First-principles data

Calculations on Cl2CuF2Lu (P4mm) with PBE+D3(BJ) yield a mean electron effective mass of 0.38 m_e.
Calculations on InO4ScZn (R3m) with DFT (PBE) yield a mean electron effective mass of 0.26 m_e.
With DFT (PBE), we obtain for ordered Cd0.5Zn0.5Se0.75Te0.25 (Pmm2) a mean electron effective mass of 0.06 m_e.
Calculations on double perovskite strontium magnesium tungstate (I4/m) ((001) biaxial strain, ε = -2%) with DFT (PBEsol) yield a mean electron effective mass of 1.23 m_e.